Simulation summary

We ran r2SCAN meta-GGA on an O atom (bonded to 2 Ga and 2 Zn; 2.74 Å from the defect) at an O vacancy holding one H (charge -1; as H on metal; the missing O was bonded to 3 Ga; nearest metals Ga at 1.5 Å, Ga at 1.7 Å, Ga at 2.1 Å, Zn at 3.6 Å and Ga at 3.6 Å) in amorphous Ga-Zn oxide (Ga:Zn = 2:1) (remark: such values missed their lab check; a learned potential made the glass; metals trap two of the electrons) and found that its ¹⁷O quadrupolar coupling constant C_Q is 2.98 MHz and its η_Q is 0.56.
We ran r2SCAN+rVV10//rev-vdW-DF2 on SiH3SiHSiH3 adsorbed on the Co/Si-terminated (100) surface of CoSi precovered with 0.6 iPr-dad per nm² (1.56 nm² cell, iPr-dad: 1,4-diisopropyl-1,4-diazabutadiene) (remark: the same calculation in rev-vdW-DF2 missed its lab check on clean surfaces; the slab's lower magnetic state isn't used; the clean surface's cell may differ in width) and found that its change in adsorption energy relative to the clean surface (positive = weaker binding) is -0.12 eV.
We ran B3LYP-D4/C-PCM on intermediate 1 for oxidative attack of H2O2 on the Al-P bond of AlCl2(H2O)-PH2 (AlP model cluster) in aqueous solution (3 further explicit waters, etchant at 1 mol/L, multistep oxidation; at this point: with the bond whole and no new group other than water on the metal) and found that its aluminum–phosphorus separation along the bond to the leaving group is 2.600 Å.
When one NO molecule in low-density amorphous SiO2 (at the bottleneck of one simulation cell, centered 3.44 Å from the nearest atom of the unperturbed glass, shortest guest–host contact O···O 3.07 Å) is calculated with r2SCAN on r2SCAN+rVV10 geometries (remark: not checked against measurements; the glass is a bond-switching model; the search can miss sites where the gas takes an electron or reacts; what the saddle joins is unconfirmed; the top is approximate, as no saddle converged), the permeation activation energy E_P (maximum along the most favorable pathway through the glass, measured from the free gas) is -0.06 eV and the diffusion activation energy E_D (maximum along the most favourable pathway through the glass, measured from the most stable site) is 0.09 eV.
When gaseous Ge(allyl)Cl3 (name: (allyl)trichlorogermane) is calculated with CCSD(T)//ωB97X-D3(BJ) (remark: not checked against measurements), the vertical ionization energy is 10.06 eV, the adiabatic ionization energy (AIE) is 9.46 eV, the AEA is 1.24 eV and the VDE (anion) is 3.12 eV.
When palladium at a substitutional site in cubic diamond (C) (N↑ − N↓ equivalent to 2 μB at q = 0 and 3 μB at q = -1) is calculated with HSE06 hybrid DFT (remark: the spin is unsure; such values missed their lab check), the relaxation energy in charge state 0, from the equilibrium geometry of charge state -1 is 0.22 eV, the dimensionless Huang–Rhys coupling constant S for the defect relaxing in charge state 0 from its charge -1 geometry is 5.3, the effective mode energy in charge state 0, one-dimensional 0/-1 configuration coordinate is 40 meV, the relaxation energy in charge state -1, from the equilibrium geometry of charge state 0 is 0.20 eV, the dimensionless Huang–Rhys coupling constant S for the defect relaxing in charge state -1 from its charge 0 geometry is 5.2 and the effective mode energy in charge state -1, one-dimensional 0/-1 configuration coordinate is 38 meV.
When an O atom (of a hydroxyl; neighbours In at 2.07 Å (which has 5 O), In at 2.15 Å (6 O); H at 0.989 Å; 0.99 Å from the defect) at interstitial H (charge +1; as a hydroxyl; nearest metals Zn at 2.4 Å, In at 2.6 Å, In at 2.7 Å, In at 2.7 Å and Zn at 3.0 Å) in a-In-Zn-O (cation ratio In:Zn = 2:1) is calculated with LAK with a full core hole on r2SCAN geometries (remark: such values missed their lab check; a learned potential made the glass; includes a lasting rearrangement of the glass), the O K-edge NEXAFS onset shift referenced to the same atom without the defect is 2.17 eV and the O K-edge NEXAFS centroid shift referenced to the same atom without the defect is 0.94 eV.
When SiH3N(CH3)2 adsorbed at Ni/Si-terminated NiSi(111) with 1.3 nm⁻² of pre-adsorbed iPr-amd (1.54 nm² cell, iPr-amd: N,N'-diisopropylacetamidinate) is calculated with r2SCAN+rVV10//rev-vdW-DF2 (remark: the same calculation in rev-vdW-DF2 missed its lab check on clean surfaces; an adsorbed state may be short-lived; it may split as it lands; the clean surface's cell may differ in width), the change in adsorption energy relative to the clean surface (positive = weaker binding) is 0.56 eV.
When InN (space group P6_3mc) doped with 4.5×10²⁰ cm⁻³ of Ge replacing 1.39% of the In atoms (periodic neutral impurities, r2SCAN lattice of the undoped host, spin-orbit coupling neglected) is calculated with r2SCAN meta-GGA (remark: not checked against measurements), the n/N_D is 1.
We ran RPBE on PBEsol geometries on Rh on Ta's site at the ⟨100⟩ edge dislocation in Ta in Im-3m, cubic (slip vector ⟨100⟩ on (011), line sense along ⟨011⟩, one defect per 9.3 Å of dislocation length) (remark: the same calculation in r2SCAN missed its lab check) and found that its E_b to the dislocation, positive if attractive is 0.84 eV.
When magnesium at the hafnium position in HfZrO4 in Pc, monoclinic (polar orthorhombic phase, Hf and Zr in alternate (001) planes, charge -2, C1 symmetry, atom: the defect's Mg, with 7 O as neighbours) is calculated with RPBE at r2SCAN's lattice, the Einstein frequency along the stiffest axis (all other atoms fixed) is 321 cm-1.
We ran DD-PBE0 on HSE06 geometries on Al on Zr's site next to interstitial H in monoclinic ZrO2 in P21/c (charge -1, spin 1/2, about C1 symmetry, nucleus: Zr with 7 O at 2.08 to 2.25 Å, 3.31 Å from the atom with the most spin) (remark: hardly checked against measurements for such a metal; this charge is never the stable one; much of the isotropic part may be the PAW potential's error; the isotropic part is numerically unsure by about 3 MHz; the orbital term is left out, and may be large; the isotropic part lacks core polarization) and found that its ⁹¹Zr Fermi contact term A_iso is 23.1 MHz.
We ran HSE06 hybrid DFT on Sb on Sn's site next to Zn on Sn's site in rutile SnO2 in P42/mnm (charge 0, spin 1/2, about Cs symmetry, nucleus: Zn with 6 O at 2.05 to 2.27 Å, part of the defect, 2.27 Å from the atom with the most spin) and found that its zinc-67 nuclear quadrupole coupling constant (NQCC) is 16.3 MHz, its quadrupolar asymmetry parameter η_Q is 0.23, its atomic spin population (Voronoi partitioning) is -0.003 electrons, its site-projected net spin of s character (PAW sphere) is -0.001 electrons, its PAW-sphere p spin population of the atom is -0.002 electrons and its d-projected spin magnetization within the atom's PAW sphere is 0.001 electrons.
When Ta_Al at the Σ11 (113)[1-10] symmetric tilt boundary in L1_2-ordered Al3Sc (site of lowest segregation energy, one solute atom per 1.11 nm²) is calculated with r2SCAN meta-GGA, the shortest Ta-Al distance from the solute is 2.86 Å, the shortest Ta-Sc distance from the solute is 2.93 Å, the net atomic charge of the Ta solute (Bader) is -0.64 e, the magnetic moment of the Ta solute (Hirshfeld) is 0.00 μB and the Voronoi volume of the Ta solute is 17.9 Å³.
When O-vacancy defect in a-In-Sn-Zn-O of metal composition In:Sn:Zn = 3:1:2 (atomic) (averaged over sites, Fermi level at E_C, chemical potential from ½O2) is calculated with HSE06 (relaxed in HSE06) (remark: a learned potential made the glass; not checked against measurements; some of its traps are shallow in r2SCAN, and may ionise in a larger cell; at some sites another trap is over 1 eV lower), the defect formation energy, q = 0 is 3.15 eV.
When HF2⁻-driven scission of the Hf–O bond of Hf(OH)3–OZr(OH)3, a cluster model of doped or mixed HfO2, in aqueous solution (3 additional explicit waters, etchant concentration 1 mol/L, via initial coordination of the entering group to the metal) is calculated with ωB97M-V/SMD//B3LYP-D4 (remark: this method missed its lab check; includes the metal's uptake of water; the metal may hold too few waters; forms with a further bridge, which can be much lower, were left out), the ΔG of the product complex vs. separated reactants (25 °C) is -155.7 kJ/mol.
We ran r2SCAN+rVV10 on the band of the C-H stretch of CH3 bonded to N (the lower in wavenumber of 2 such; 2 modes per cell) at the reacting site after the step SiMe3* → SiMe2* + Me* (earlier: SiMe3(NMe2) dissociates at its bond to NMe2) on clean Ir(111) surface (supercell cross-section 1.0 nm²) (remark: the product may have lower forms) and found that its average length of the bonds undergoing the stretching vibration is 1.104 Å and its Cartesian spring constant between the bonded atoms along the internuclear axis is 25.7 eV/Å².
When one Ar atom in amorphous phase of Hf2Si2O5N2 (at one cell's bottleneck, in a ring of 1 Hf, 5 Si, 4 N and 2 O atoms, centred 2.06 Å from the nearest atom of the undisturbed glass, closest contact Ar to O 2.43 Å, at the transition state) is calculated with r2SCAN+rVV10 (remark: a learned potential made the glass), the harmonic wavenumber ν̃ of the highest-frequency guest mode in a rigid glass matrix is 300 cm-1 and the harmonic wavenumber ν̃ of the 2nd highest guest mode in a rigid glass matrix is 290 cm-1.
When manganese at the niobium position in ferroelectric LiNbO3 in R3c, rhombohedral (optimal growth conditions for doping, Mn at -4.14 eV and Nb at -7.55 eV on a chemical-potential scale where the pure elements are 0) is calculated with r2SCAN with HSE06 band edges (remark: not checked against measurements), the defect formation energy at mid-gap is 1.35 eV.
We ran ωB97X-D3(BJ) on the reactant complex (RC) of the protolysis TiF4(g) + CH3CH2OH(g) → Ti(CH3CH2O)F3(g) + HF(g) (S = 0) and found that its molar entropy at 298 K and 1 bar referenced to the isolated reactants is -142.9 J/(mol K) and its net charge of the first reactant fragment from Hirshfeld population analysis is -0.25 e.
When the Ir(111)/Pca2_1-Hf0.5Zr0.5O2(111)/Ir(111) junction in short circuit (6 cation planes thick, ordered alloy, fcc Ir strained to fit the film, abrupt single-domain model, polarization counted from cubic fluorite, with 1/2 N added for each outermost cation at its top interface, polarized toward the top interface) is calculated with r2SCAN+rVV10 (remark: not checked against measurements), the Φ_n(top interface) − Φ_n(stoichiometric top interface) is 0.02 eV.
When a Zn atom (bonded to 4 O; 3.66 Å from the defect) at an O vacancy holding one H (charge -1; as H on metal; the missing O was bonded to 2 Ga and 1 Zn; nearest metals Ga at 1.5 Å, Ga at 1.6 Å, Zn at 2.0 Å, Ga at 3.5 Å and Zn at 3.5 Å) in amorphous In-Ga-Zn-O (In:Ga:Zn = 1:3:2) is calculated with r2SCAN meta-GGA (remark: not checked against measurements; a learned potential made the glass; metals trap two of the electrons, and in HSE06 such forms are almost never as stable as charge +1; without the cell's charged background, about 0.2 eV higher per unit of positive charge; with the core hole its sign may differ), the initial-state Zn 1s core-level binding energy shift relative to the Zn average in the defect-free film is 0.04 eV and the Zn 1s binding energy shift without final-state effects, relative to the same atom in the absence of the defect is -0.05 eV.
When RuOF4 on O-precovered Ru(0001) (9.8 O/nm²) (cell cross-section 1.02 nm^2) is calculated with rev-vdW-DF2 (remark: the layer rearranges into a higher form than its reference, and a lower one may exist), the Bader charge on the adsorbate (net) is -1.37 e, the ΔΦ_ads is 1.03 eV and the largest harmonic frequency of the adsorbed species is 628 cm-1.
We ran BEEF-vdW on rev-vdW-DF2 geometries on an ordered monolayer of the carboxylic acid C7HF5O2 (R-COOH → RCOO* + ½ H2, R = pentafluorophenyl) on bare W(110) (3.54 molecules per nm², 2 per cell) (remark: not checked against measurements) and found that its work function of the surface without the monolayer is 5.07 eV.